Crystal & Symmetry & Theory & Result \\
\hline
B1 HfN & - & BLYP & electronic density of states near the Fermi level (within about 0.2 eV) 0.328 states/eV per atom; average Fermi velocity 10.27 10⁵ m/s \\
In4NPAs2 & P-42m & PET-OMat-S (machine-learned potential) & average volume per atom 25 Å³/atom \\